First-principles data

[r2SCAN+U] MgFe₂O₅ [Cmcm]: 3d orbital population per Fe atom (occupied states) = 5.6, mean energy of the filled iron 3d states measured from the valence band edge = -5.79 eV, 2p orbital population per O atom (occupied states) = 5.0, mean energy of the filled oxygen 2p states measured from the valence band edge = -3.15 eV